DFT results

1. HfTi6Sn4 (space group No. 166): DFT (r2SCAN) crystallographic density Dx 7.33 g/cm^3, ΔE vs. competing phases 14 meV per atom, cohesive energy (E_coh) 4.71 eV per atom, D(EF) 0.60 per eV per atom
2. Y2Mn5Co12 (space group R-3m): DFT (r2SCAN) ratio of the second-largest to the largest principal plasma energy 0.88, flat-surface absorptance averaged over the solar spectrum 38 %, visible light transmission (VLT) at 10 nm film thickness 19 %, LSPR quality factor −ε′/ε″ (λ = 633 nm) 0.09, reflectance at 633 nm 59 %, difference in reflectivity between polarization directions at a wavelength of 633 nm 0 points